V₆IrAs [Pm3̄]; DFT-r2SCAN (remark: metallic, and in good metals electrons carry most of the heat); K/μ: 2.06; longitudinal sound velocity: 6.45 km/s; transverse sound velocity: 3.50 km/s; mean sound speed: 3.90 km/s; Debye temperature: 490 K; lower limit of lattice thermal conductivity: 1.3 W/mK
Y₃Ni₂Ge₂ [Immm]; DFT-r2SCAN (remark: metallic, and in good metals electrons carry most of the heat); K/μ: 2.21; longitudinal sound velocity: 4.91 km/s; transverse sound velocity: 2.61 km/s; mean sound speed: 2.92 km/s; Debye temperature: 317 K; lower limit of lattice thermal conductivity: 0.75 W/mK